Compound	Symmetry	Case	Theory	Remark	Result
pseudomorphic Si0.5Ge0.5 layer on the Si(001) substrate	-	Ge atom (bonded to 1 Si at 2.42 Å and 2 Ge at 2.48 to 2.49 Å; 2.0 Å from the defect's centre; 6.1 Å into the Si0.5Ge0.5 from the interface) at a Si vacancy (charge -2; 4.9 Å into the Si0.5Ge0.5 from the interface) in a stack	r2SCAN ΔSCF on HSE06 geometries	atoms' shifts narrowly missed their lab check; one small model of the interface	Ge 2p CLS vs. the mean BE in the defect-free Si0.5Ge0.5 interior -1.12 eV
diamond-cubic Ge	Fd-3m	Si on Ge's site next to interstitial Li, at the measured lattice, charge +1, atom: Ge with 3 Ge at 2.44 to 2.50 Å, 1 Si at 2.45 Å and 1 Li at 2.53 Å, 2.4 Å from the defect	r2SCAN ΔSCF	such values missed their lab check; one k-point can split like atoms by about 0.3 eV	Ge 2p core-level shift (CLS) referenced to the ideal bulk crystal 0.35 eV; initial-state contribution to the Ge 2p core-level shift relative to the perfect crystal 0.36 eV; ΔEB(Ge 2p) due to final-state effects (vs. the pristine host) -0.01 eV